DFT results

| formula | system | method | remark | surface segregation energy of the solute from a substitutional site in bulk CoSi₂ to the Ru fracture surface, negative when segregation is favorable [eV] |
|---|---|---|---|---|
| Mn substituting for Co at the coincidence interface of Si-terminated CoSi₂(111) with Ru(0001) | one solute atom per 0.86 nm², matched at 7:13 surface cells, rotated by 5.2°, Ru strained by 2% and 2% | r2SCAN | not checked against measurements; an idealized interface, with no sites tried inside the Ru; the conductor would break within itself first | 0.04 |